Calculated properties

According to r²SCAN shifted to the HSE06 gap, rhombohedral Na3Ca3OsO8 (R-3m, No. 166) has a calculated absorption onset relative to the band gap of 0.06 eV, an energy at which direct absorption first reaches 10 per micrometre of 1.30 eV, an α_dir(589 nm) of 8.1 per μm and a limiting efficiency of a 0.5-micrometre-thick solar cell based on the direct absorption spectrum of 24.7 %.